{"compound": "Ti4CN3", "space_group": "Pmmm", "system": "under 12 GPa", "method": "PBEsol", "N(E) within ~0.4 eV of E_F [states/eV per atom]": 0.341}
{"compound": "ordered ZrS1.5Se0.5", "space_group": "P-3m1", "system": "same cell size and shape as Mo2S3Se", "method": "optB88-vdW", "N(E) within ~0.4 eV of E_F [states/eV per atom]": 0.551}
{"compound": "RuCo2PdSi8", "space_group": "Pmmm", "method": "r²SCAN", "N(E) within ~0.4 eV of E_F [states/eV per atom]": 0.284}
{"compound": "BaCuF4", "space_group": "Cmc2_1", "system": "under uniaxial strain of +2% in the [100] direction", "method": "PBE", "N(E) within ~0.4 eV of E_F [states/eV per atom]": 0.323}
{"compound": "MnP-type IrSi", "method": "PBE", "N(E) within ~0.4 eV of E_F [states/eV per atom]": 0.363}
{"compound": "NbSn3Se8", "space_group": "P-6m2", "method": "PBE", "N(E) within ~0.4 eV of E_F [states/eV per atom]": 0.499}
{"compound": "orthorhombic CuSe", "method": "r²SCAN", "N(E) within ~0.4 eV of E_F [states/eV per atom]": 0.347}
{"compound": "MgTi4O8", "space_group": "R-3m", "system": "under biaxial strain of +1.5% in the (0001) plane", "method": "LDA", "N(E) within ~0.4 eV of E_F [states/eV per atom]": 0.333, "energy relative to the unstrained structure [meV atom⁻¹]": 5.010, "direction-averaged in-plane stress σ_ip (positive for tension) [GPa]": 4.999}
{"compound": "Nb2WCN2", "space_group": "Amm2", "method": "vdW-DF-cx", "N(E) within ~0.4 eV of E_F [states/eV per atom]": 0.132}
{"compound": "ordered W0.25Mo0.75S2", "space_group": "Pm", "method": "LDA", "N(E) within ~0.4 eV of E_F [states/eV per atom]": 0.325}
{"compound": "Ge2BiSb3Te8", "space_group": "R3m", "method": "PBE", "N(E) within ~0.4 eV of E_F [states/eV per atom]": 0.408}
{"compound": "Ti4PtNi3Si4", "space_group": "Pm", "system": "under biaxial strain of -2.4% in the (001) plane", "method": "PBEsol", "remark": "doubtful: the average over energy may be far from the value at the Fermi level itself, and can even change the other way", "N(E) within ~0.4 eV of E_F [states/eV per atom]": 0.483}